Calculated properties

Si3N4 on the polar faces of Al0.25Ga0.75N, N atom (bonded to 2 Al at 1.90 to 1.91 Å and 2 Ga at 1.95 to 1.97 Å; 6.0 Å into the Al0.25Ga0.75N from the interface at the N face (000-1) of Al0.25Ga0.75N) in a stack by HSE06 hybrid DFT (remark: one small model of the interface) → IAO partial charge on N in the ground state -0.96 e